DFT results

[r2SCAN] Ca2ZrTaO6 (P4/mmm): density ρ = 5.578 g cm⁻³, average nearest-neighbor distance = 2.174 angstrom, a = 5.737 angstrom, lattice parameter c = 4.055 angstrom, average nearest-neighbor distance at the 12-coordinate Ca site = 2.868 angstrom